DFT results

Compound; Case; Method; ⟨d(W-W)⟩ to the surface before the kick [Å]; pre-kick mean W-H bond length to the surface [Å]; net atomic charge from Bader analysis of the W atom about to be kicked [e]; Average QTAIM charge of the H atoms directly bonded to it before the impulse [e]; Average QTAIM charge of the W atoms directly bonded to it before the impulse [e]
initially bare W(110), then modified (added H: 21.2 per nm²); recoil ejection of W from the surface, kick along the outward normal to the W atom, which has 10 W-W and 4 W-H bonds to the surface and lies 1.21 Å below the highest atom, 0.85 nm² cell at 0 K; DFT (r2SCAN); 2.94; 1.92; 0.56; -0.32; 0.28